Si–O bond cleavage in the silicon oxynitride cluster model Si(OH)₃-OSi(NH₂)₃ by HF₂⁻ in aqueous solution, extra explicit waters: 3, etchant: 1 M, mechanism: associative by ωB97M-V/C-PCM//B3LYP-D4 (remark: this method missed its lab check) → Gibbs free energy barrier at 25 °C (largest rise from the reactants or any preceding minimum) 42.9 kJ/mol, base-10 logarithm of the per-bond Eyring rate in s⁻¹ at 25 °C and an etchant concentration of 1 mol L⁻¹ 5.3
α-cristobalite SiO₂(101) surface with 4.9 single silanol groups/nm², reaction O-SiH2(SiH3)* + H2O → O-SiH2(OH)* + SiH4 (co-reactant's ligand exchange; following O-H* + Si3H8 → O-SiH2(SiH3)* + SiH4; the grafted Si is bonded to one O of the surface), simulation cell of area 1.63 nm² by transition-state theory on HSE06-D3(BJ)//r2SCAN+rVV10 with a ωB97M-V cluster correction (remark: r2SCAN+rVV10 missed its lab check on barriers) → log10(kf/s⁻¹) at 300 °C starting from the adsorbed pre-reaction complex -1.9, log10(kf/s⁻¹) at 400 °C starting from the adsorbed pre-reaction complex 0.1
Ge(111) with one H on each top Ge atom, etch step I(g) → I (on its neighbour Ge), with the surface's Ge-Ge parted (the first reaction of I• near the Ge-Ge back bond of (*Ge)GeI3; once the site has reacted with 2 HI), cell area 1.25 nm² by r2SCAN+rVV10 (remark: this method missed its lab check on barriers; a barrierless path may exist; another bond may react more easily; its electronic state is in doubt; semilocal DFT tends to lower or remove radicals' barriers; without the halogen atom's spin-orbit coupling) → ETS − E_separated reactants -0.55 eV
In-Ga-Zn oxide (amorphous, 1:3:2 metal atomic ratio), Zn atom (bonded to 4 O at 1.86 to 2.01 Å), melt-quench model no. 6, without defects by LAK on r2SCAN geometries (remark: such values missed their lab check; a learned potential made the glass) → ⁶⁷Zn C_Q -23.4 MHz
clean wz-ZnO(10-10) surface, C atom (in C5H7O2; bonded to O and 2 C; one of 2 alike) of reacted acetylacetone (enol) (split into C5H7O2 (on Zn) and H (on O)), adsorption density 0.75 nm⁻² by HSE06 ΔSCF on r2SCAN+rVV10 geometries (remark: other products may be lower; less sure, as electrons probably drifted into a level that the hole pulls down) → C 1s core ionization energy (relative to the vacuum level of the surface with no adsorbate, calibrated using one experimental peak) 292.29 eV
OsAl (Pm-3m, No. 221), isolated 0.75 nm thick (100) slab, 5 atomic layers, Al-terminated on both sides, T = 300 K, transport along [011] by r2SCAN meta-GGA (remark: not checked against measurements) → ballistic conductance per unit width at E − EF = -0.2 eV 6.64 G₀/nm, ballistic conductance per unit width at E − EF = -0.1 eV 5.85 G₀/nm, ballistic conductance per unit width at E − EF = +0.1 eV 4.78 G₀/nm, ballistic conductance per unit width at E − EF = +0.2 eV 4.19 G₀/nm
(Li, Hf)-codoped AlN in the rocksalt structure (2.08% and 4.17% of cation sites, respectively), σ = 0, single SQS configuration, Al₄₅Hf₂LiN₄₈ by HSE06 on r2SCAN+rVV10 geometries (remark: the same calculation in r2SCAN+rVV10 missed its lab check) → relative energy with respect to the wurtzite phase 254.1 meV per formula unit
fluorinated β-Ga2O3(010), with 2.9 terminal F and 8.7 bridging F per nm², etch step *GaF3 + HCl(g) → *GaF3-Cl + H (on 1 O), where Cl is shared with Ga (HCl splitting its H-Cl bond), 1.37 nm² cell by r2SCAN+rVV10 (remark: not checked against measurements; the surface is metastable, as it has a lower form) → activation energy from the adsorbed state 1.48 eV, energy of the transition state with respect to the infinitely separated reactants 0.73 eV